According to HISS, the (010) La5PAs4 surface (Immm) (9.1 Å thick film) has a theoretical smallest direct gap of 0.350 eV.
According to GGA-PBEsol, Cu2Pd (I4/mmm) has a cell volume per atom of 12.4 Å^3/atom.
According to r²SCAN, Rb2NaAlH6 (Fm-3m) has an a-axis lattice constant of 8.274 Å.
At the HSE level, Nb at the Hf position in Rh3HfGe2 (P6_3/mmc) (site fraction 1/6) shows a ΔE_sub of 1.54 eV.
According to OFR2, a two-dimensional (2D) nanosheet of Au2SnF8 (P-1) (2L) has an ionization potential of 8.71 eV.
According to r²SCAN, the (100) SnCu2Au2Sb surface (I4mm) (8.3 Å thick film) has a specific surface energy of 0.80 J/m².
According to MS-B86bl, the (110) surface of In2SbTe (P4/mmm) (6.1 Å film) has a N(E) within ~0.2 eV of EF of 0.355 states/eV per atom.
According to rev-vdW-DF2, the (100) IrLaMgGe2 surface (I-4m2) (10.4 Å thick film) has a work function φ of 3.80 eV.
At the BEEF-vdW level, the (101) Ga3Nb5 surface (I4/mcm) (11.3 Å thick film) shows a N(E) within ~0.2 eV of EF of 0.896 states/eV per atom.
At the r²SCAN level, Ag at the Hg position in Zn3HgS4 (P-43m) (site fraction 1/4) shows an a-axis lattice constant of 5.505 Å, a mean dopant–neighbour distance over the 4 closest atoms of 2.479 Å and a ΔV_atom/V_atom of -0.850 %.
At the GGA-PBEsol level, the neutral Ti vacancy (site 3 of 4) in Ti6NbZrSi8 (P2/m) (32-atom supercell, elemental reference states) shows a defect formation enthalpy ΔHf of 1.82 eV.
At the GGA-PBEsol level, the neutral As vacancy in ZrLaAs (P4/nmm) (24 atoms per supercell) shows a N(E) within ~0.4 eV of EF of 1.030 states/eV per atom.
According to HSE, a film with its surfaces parallel to the (001) planes of Ga2AuBa (thickness t ≈ 14 Å (ordered-cell indices)) has a N(E) within ~0.2 eV of EF of 0.447 states/eV per atom.
According to r2SCAN+rVV10, Ti substituting for In in In2S3 (R-3c) (1 in 16) has a net magnetic moment of the simulation cell (spin only) of 0.926 μ_B and a maximum site-projected spin moment of 0.747 μ_B.
At the GGA-PBEsol level, a film with its surfaces parallel to the (010) planes of GaCuAu4 (approximately 11 Å in thickness, {001}-oriented in the parent tetragonal frame, platinum in place of the outermost gold) shows a N(E) within ~0.2 eV of EF of 0.374 states/eV per atom.
According to r2SCAN+rVV10, Ti at the vanadium position (4-fold site) in V3C2 (Cmcm) (site fraction 1/18) has a ΔE_sub of -0.11 eV.
According to DFT-LDA, a neutral Se antisite on the Pb site in CdPbSeTe (R3m) (28-atom supercell, elemental reference states) (remark: doubtful: it includes the strain energy of another functional's geometry) has a defect formation enthalpy ΔHf of 1.80 eV.
According to HSE, the (001) AuHf4S8 surface (F-43m) (10.4 Å thick film) has a work function φ of 4.55 eV.
According to GGA-PBEsol, a neutral S antisite on the Te site (site 2 of 2) in Ge7S2Se3Te2 (Cm) (42-atom supercell, elemental reference states) has a defect formation enthalpy ΔHf of -0.28 eV.
According to HSE, a sheet of Ga2SeS has an electron affinity (EA) of 3.56 eV.
According to HSE, the neutral Pd vacancy (site 1 of 2) in Pd3Ir (I4/mmm) (supercell size: 32 atoms, chemical potential limit: Ir-rich) (remark: doubtful: it includes the strain energy of another functional's geometry) has a defect formation enthalpy ΔHf of 1.91 eV.
According to r2SCAN+rVV10, a sheet of orthorhombic PdS2 (Pbca) (1 layer) has an ionization potential of 5.73 eV.
At the r²SCAN level, RuOsP4 (P2/m) shows a harmonic average of the effective mass of holes over crystal directions of 0.376 m_0.
At the GGA-PBEsol level, Nb2Hf2CN2 (Imm2) shows a N(E) within ~0.2 eV of EF of 0.375 states/eV per atom.